rev-vdW-DF2 run on bare Ti(0001), ordered monolayer of the phosphonic acid C8H19O3P (R-PO(OH)2 → RPO3H* + ½ H2, R = octyl), 4.49 molecules per nm², 1 per cell (remark: this kind of calculation missed its lab check; r2SCAN+rVV10's magnetism here may be an artefact; without spin, though the layer may be magnetic) finished: molecular layer thickness, taken as the vertical distance from the uncoated surface's top atom to the layer's top atom, H not counted = 11.3 Å
rev-vdW-DF2 run on unpassivated (101̄0) face of wurtzite ZnO, ordered monolayer of the phosphonic acid C12H24F3O3P (R-PO(OH)2 → RPO3H* + H*, R = 12,12,12-trifluorododecyl, H* on a surface anion), 3.98 × 10¹⁴ molecules/cm², 2 per cell (remark: this kind of calculation missed its lab check; protons moved, so the layer isn't quite the equation's product) finished: molecular layer thickness, taken as the vertical distance from the uncoated surface's top atom to the layer's top atom, H not counted = 15.3 Å